compound, space group, system, method, remark, result
ordered PtGe₀.₅Si₀.₅, Pm, "Si_Ge (q = 0) defect (site 2 of 4), 32-atom simulation cell, with respect to the elemental phases", PET-OMat-S (machine-learned potential), -, energy of formation -0.2 eV
ScInAl2N4, Pm, -, PBEsol, -, average electron effective mass 0.26 m0
c-elemental silicon, -, "Liᵢ (q = 0) defect, 54-atom simulation cell, with respect to the elemental phases", rSCAN, doubtful: it includes the strain energy of another functional's geometry, energy of formation 0.4 eV
AlB₂P₃(112̄0), P3m1, 8.5 Å thick film, RPBE, -, electron affinity 4.5 eV
PbSiGe₂, P4̄m2, "Ga_Pb defect, dopant: Ga, 12.5%", LDA, doubtful, density of states N(E) averaged over approximately EF ± 0.4 eV 0.127 states/eV per atom
wurtzite CuCl, P63mc, "(10-10) surface, 6.6 Å film", PBE, -, electron affinity 4.0 eV
ordered Ga₀.₇₅Al₀.₂₅N, Amm2, "V_N (q = 0) defect (next to 4 Ga), 32-atom simulation cell, with respect to the elemental phases", MACE-MPA-0 (machine-learned potential), -, energy of formation 3.3 eV
ZnCdSi₂O₆, Cm, -, PW91, doubtful: it includes the strain energy of another functional's geometry, formation energy from the elements -1.9 eV per atom
In4AlP5, I-4, "Ge substituting for P (next to 4 In), 1 in 15", PET-MAD-S 1.6 (machine-learned potential), -, substitution energy E_sub 1.5 eV
tetrataenite (FeNi), -, "(110)-oriented surface, 7.0 Å thick film", r2SCAN, -, density of states N(E) averaged over approximately EF ± 0.2 eV 0.910 states/eV per atom; degree of spin polarisation around EF -69.29 %; maximum local spin moment 3.148 Bohr magnetons
H₂CoO₂, P3̄m1, "sheet, thickness 1 layer", rev-vdW-DF2, -, energy of cleavage 0.5 J m-2
ZrTiSi2, Pmn21, -, PBE, without LO-TO splitting, ω_max(Γ) 418 cm^-1
PtPdSi2, Pmc21, "(010) surface, 6.1 Å film", PBEsol, -, density of states N(E) averaged over approximately EF ± 0.2 eV 0.504 states/eV per atom
Au, Fm-3m, "In substituting for Au, 12.5% In", MS2, "doubtful: the k-mesh, or the interpolation on it, may be too coarse", density of states N(E) averaged over approximately EF ± 0.4 eV 0.289 states/eV per atom
rutile nickel difluoride, -, "S_F defect, doped at 1 in 16, biaxially strained by -0.8% in the (001) plane", PBEsol, -, substitution energy E_sub 3.5 eV
zincblende Si₀.₅Ge₀.₅(110), F4̄3m, H-terminated 9.8 Å slab, PBE0@PBE, -, theoretical lowest direct bandgap 2.316 eV